Simulation summary

When SiHS (P2$_1$/c) is calculated with hybrid DFT (HSE06), the calculated energy gap is 3.9 eV.
We ran a fit to the RPA's screening (on r2SCAN's bands) on SrMgZnN$_2$ (P3m1) and found that its inverse screening radius is 1.36 Å⁻¹.
When BiBeI$_4$ (P422) is calculated with r2SCAN+rVV10, the volume per atom is 38 Å^3/atom.
We ran r2SCAN+U on ZnNiF$_4$ (Cmmm) and found that its density ρ is 4.88 g/cm³ and its decomposition energy ΔE$_d$ (compound minus competing phases) is 2 meV/atom.